Computed values

crystal; symmetry; functional; formation energy from the elements [eV per atom]; experiment
CsAg5Te3; P42/mnm; B3LYP; -0.42; -
anatase titanium(IV) oxide; I41/amd; revPBE+D3; -2.92; formation enthalpy -939.7 kJ/mol (anatase, 298 K)